Simulation summary

BCl₃ [P6₃/m, #176]
functional: r²SCAN+rVV10
minimum boron–chlorine bond distance d_min: 1.74 Å

Pd₁₇Se₁₅ [Pm-3m, #221]
functional: DFT-r2SCAN
minimum palladium–selenium bond distance d_min: 2.44 Å

Ir₂Rh₂CoCa₂B₄ [Fmmm, #69]
functional: DFT-r2SCAN
minimum cobalt–boron bond distance d_min: 2.03 Å
minimum iridium–boron bond distance d_min: 2.13 Å
minimum rhodium–boron bond distance d_min: 2.21 Å
minimum calcium–boron bond distance d_min: 2.95 Å

GeNb4Te4 [Pbam]
functional: r²SCAN+rVV10
d_NN(Ge–Ge): 2.44 Å
minimum germanium–niobium bond distance d_min: 2.65 Å
minimum niobium–tellurium bond distance d_min: 2.83 Å